Within r²SCAN, the (-111) surface of CdAuO2 in P-1 is found to have an IP of 5.92 eV.
rhombohedral ZnYPO (0001) in #166 was studied in r²SCAN+rVV10, where its IP equals 4.40 eV.
The (110) surface of Al2GeTe in I-42d was studied in r²SCAN+rVV10, where its IP equals 5.05 eV.
Within r²SCAN, monoclinic ZrSrGeO₅ (100) in #15 is found to have an IP of 6.39 eV.
Within r²SCAN+rVV10, orthorhombic BiYTe (001) in #62 is found to have an IP of 4.41 eV.
Within r²SCAN, orthorhombic SrLiAs (210) in #62 is found to have an IP of 3.86 eV.
orthorhombic ScCdRbTe₃ (010) in #63 was studied in r²SCAN+rVV10, where its IP equals 2.98 eV.
Within r²SCAN+rVV10, orthorhombic ZnMgS₂ (110) in #33 is found to have an IP of 6.74 eV.
monoclinic Ti₂PbO₆ (101̄) in #12 was studied in r²SCAN, where its IP equals 7.28 eV.
monazite-type SrSeO₄ (011) was studied in r²SCAN, where its IP equals 7.60 eV.
Within r²SCAN+rVV10, the (112) surface of LiBi4Nb3O14 in C2/c is found to have an IP of 6.26 eV.
The (0001) surface of corundum-type Mg4Ta2O9 in P-3c1 was studied in r²SCAN, where its IP equals 5.66 eV.
chalcopyrite BeGeAs₂ (110) was studied in r²SCAN, where its IP equals 5.25 eV.
Within r²SCAN, tetragonal CdHgMg₂S₄ (102) in #121 is found to have an IP of 6.41 eV.
Within r²SCAN, orthorhombic BeGdCsTe₃ (130) in #63 is found to have an IP of 4.81 eV.
Within r²SCAN, orthorhombic ScYSrTe₄ (100) in #62 is found to have an IP of 4.82 eV.
orthorhombic CdMgSe₂ (120) in #33 was studied in r²SCAN+rVV10, where its IP equals 6.25 eV.
monoclinic UMgSr₂O₆ (010) in #14 was studied in r²SCAN, where its IP equals 5.74 eV.
Within r²SCAN, trigonal SrAs₂O₆ (101̄1) in #162 is found to have an IP of 7.16 eV.
Within r²SCAN, monoclinic V₃Ca₂O₈ (311̄) in #12 is found to have an IP of 4.39 eV.
The (001) surface of InSbS3 in Pnma was studied in r²SCAN+rVV10, where its IP equals 6.18 eV.
The (101) surface of Sr2NiTeO6 in I4/m was studied in r²SCAN+U, where its IP equals 5.25 eV.
Within r²SCAN, orthorhombic In₂SrO₄ (100) in #62 is found to have an IP of 3.81 eV.
rhombohedral Mg₄Se₃S (112̄0) in #160 was studied in r²SCAN, where its IP equals 6.37 eV.